Formula & Space group & System & Method & ω at 50% κ$_{ph}$ accumulation (100 nm grains) [cm⁻¹] & ω at 90% κ$_{ph}$ accumulation (100 nm grains) [cm⁻¹] \\
\hline
Sr2ScTaO6 & P21/c & at 300 K & DFT-r2SCAN & 82 & 319 \\
ZnBeSe$_{2}$ & Pmn2$_{1}$, no. 31 & absolute temperature 600 K & DFT-r2SCAN & 67 & 156 \\
AgMgP$_{2}$O$_{7}$ & C2, no. 5 & absolute temperature 300 K & DFT-r2SCAN & 94 & 292 \\
Y3O4Cl & Cmcm & at 300 K & DFT-r2SCAN & 127 & 377 \\
IrAsS$_{4}$ & C2/m, no. 12 & absolute temperature 600 K & r2SCAN+rVV10 & 86 & 186 \\
Li$_{2}$SrSnS$_{4}$ & I-42m, no. 121 & absolute temperature 600 K & DFT-r2SCAN & 59 & 171 \\
CeSiO4 & I41/amd & at 600 K & DFT-r2SCAN & 90 & 324 \\
MgAl$_{2}$Se$_{4}$ & R-3m, no. 166 & absolute temperature 300 K & r2SCAN+rVV10 & 81 & 128 \\
LaErO$_{3}$ & Pnma, no. 62 & absolute temperature 300 K & DFT-r2SCAN & 61 & 306 \\
warwickite MgScO(BO$_{3}$) & - & absolute temperature 600 K & DFT-r2SCAN & 126 & 377 \\
alpha-vanadyl sulfate & - & absolute temperature 600 K & r2SCAN+U+rVV10 & 114 & 392 \\
Ag$_{2}$FeScO$_{4}$ & P-3m1, no. 164 & absolute temperature 300 K & r2SCAN+U & 122 & 300 \\
GdMnGe$_{2}$O$_{7}$ & Cmme, no. 67 & absolute temperature 300 K & r2SCAN+U & 83 & 298 \\
MgZnO2 & P3m1 & at 600 K & DFT-r2SCAN & 134 & 405 \\
SrTi$_{2}$O$_{5}$ & C2, no. 5 & absolute temperature 300 K & DFT-r2SCAN & 122 & 454 \\
ZrS2 & P63mc & at 300 K & r2SCAN+rVV10 & 87 & 167 \\
gamma-palladium(II) chloride & - & absolute temperature 300 K & r2SCAN+rVV10 & 65 & 156 \\
PdCrO$_{4}$ & Cmmm, no. 65 & absolute temperature 300 K & DFT-r2SCAN & 166 & 307 \\
BaCoTeO6 & C2 & at 300 K & r2SCAN+U & 71 & 233 \\
magnesium sulfide & P6$_{3}$mc, no. 186 & absolute temperature 300 K & DFT-r2SCAN & 118 & 222 \\
SrP & P-62m, no. 189 & absolute temperature 600 K & r2SCAN+rVV10 & 71 & 143 \\
gallium fluoride & Cmcm, no. 63 & absolute temperature 300 K & DFT-r2SCAN & 81 & 350 \\
TaVO$_{4}$ & I4$_{1}$md, no. 109 & absolute temperature 300 K & r2SCAN+U & 87 & 277 \\
Al$_{2}$SiO$_{4}$F$_{2}$ & Pnma, no. 62 & absolute temperature 300 K & DFT-r2SCAN & 149 & 374 \\